tetragonal Al2CuGaLa (I4mm, tetragonal), +1.5% isotropic strain within the (001) plane by HSE06 hybrid DFT (remark: without LO-TO splitting) => highest optical phonon frequency at Γ 280 1/cm
hexagonal cesium bromide (P6_3/mmc, hexagonal) by GGA-PBEsol => calculated energy gap 4.0 eV [experiment: CsBr (CsCl type, Pm-3m): band gap 7.3 eV (mostly low-temperature values)]
monoclinic Cu8NiRh (P2/m, monoclinic) by GGA-PBEsol => mass per unit volume 9.689 g/cc, nearest-neighbor distance averaged over all atoms 2.509 Å, a 4.370 Å, lattice parameter b 2.545 Å, cell length c 10.41 Å, lattice angle β of the conventional cell 97.41 °
orthorhombic carbon diselenide (C222_1, orthorhombic) by r2SCAN meta-GGA => atomic volume 21 Å³/atom
trigonal HfNb2O8Sr (P-3m1, trigonal) by TM => electron effective mass 0.98 m_0
MnP-type nickel germanide, +0.8% isotropic strain within the (010) plane by GGA-PBEsol => lowest ω_opt(Γ) (< 0 if imaginary) 106.7 1/cm
monoclinic Ag2GaInSe2Te2 (C2, monoclinic), +2% isotropic strain within the (001) plane by DD-PBE0 => calculated min. direct gap 0.783 eV
tetragonal AuBaLa2 (P4mm, tetragonal) by AM05 => atomic volume 34 Å³/atom
monoclinic Mg2N3Nb (C2/c, monoclinic) by r2SCAN meta-GGA => lowest ω_opt(Γ) (< 0 if imaginary) 132.2 1/cm, average lattice thermal conductivity at 300 K 21.23 W/(m K), average lattice thermal conductivity of the isotopically pure crystal at 300 K 21.50 W/(m K)
orthorhombic As4PdSr3 (Immm, orthorhombic), +1.2% isotropic strain within the (001) plane by GGA-PBEsol => atomic volume 27 Å³/atom
cubic AgC4InN4 (P-43m, cubic), pressure: 1.5 GPa by HSE06 hybrid DFT => calculated energy gap 5.7 eV
W2NbSb (P42/mmc) by GGA-PBEsol (remark: without LO-TO splitting) => highest optical phonon frequency at Γ 310 1/cm
rhombohedral Ca2Ga3Mg (R-3m, rhombohedral) by PET-MAD-S 1.6 (machine-learned potential) => incompressibility 44 GPa
VRu2Si (Fm-3m) by SevenNet-0 (machine-learned potential) (remark: not the ground state; without LO-TO splitting) => highest optical phonon frequency at Γ 241 1/cm
trigonal BaO6Rh2 (P-31m, trigonal), lattice parameters set to CaRh2O6 values by r2SCAN meta-GGA => density of states within about 0.2 eV of the Fermi energy 0.467 states/eV per atom
tetragonal KNaS (P4/nmm, tetragonal) by DFT-LDA => E_form -1.2 eV/atom
cubic AlCuHfIr (F-43m, cubic) by HISS => calculated energy gap 0.0 eV
monoclinic BaI4Li2 (C2/m, monoclinic) by LC-ωPBE => calculated min. direct gap 9.899 eV, polycrystalline shear modulus in the Voigt-Reuss-Hill approximation 3.53 GPa, E_VRH 9.40 GPa, polycrystalline Poisson's ratio ν (Hill average) 0.331, polycrystalline longitudinal elastic wave velocity vl 1.940 km/s, isotropic aggregate VS 0.975 km/s
Ca2La2Ir (P4/mmm) by PET-OMAD-S (machine-learned potential) => atomic volume 36 Å³/atom
BeZnS2 (Pmn21) by SevenNet-l3i5 (machine-learned potential) => incompressibility 79 GPa
rhombohedral InS2Y (R-3m, rhombohedral) by WC => E_form -1.6 eV/atom
BeHgZnSe3 (Imm2) by TASK => electron effective mass 0.17 m_0
tetragonal AsBaBrMg (P4/nmm, tetragonal), +1% isotropic strain within the (110) plane by GGA-PBEsol => E_strain 1.246 meV atom⁻¹, ⟨σ∥⟩ (tension positive) 0.692 GPa
Zn6SeSTe4 (I222) by r²SCAN+rVV10 => E_form -0.5 eV/atom